Simulation summary

compound & system & method & remark & quadrupole coupling C_Q of ¹¹⁵In [MHz] & field-gradient asymmetry η \\
\hline
a-In-Zn-O (cation ratio In:Zn = 2:1) & In atom (with a share of the trapped electrons; neighbours O at 2.11, 2.13, 2.13 and 2.23 Å; nearest metal In at 3.07 Å; 2.0 Å from the defect) at an O vacancy (charge 0; the missing O was bonded to 3 In; nearest metals In at 1.6 Å, In at 2.0 Å, In at 2.1 Å, Zn at 3.6 Å and Zn at 3.6 Å) & LAK on r2SCAN geometries & such values missed their lab check, which had only other elements; a learned potential made the glass & -109 & 0.54 \\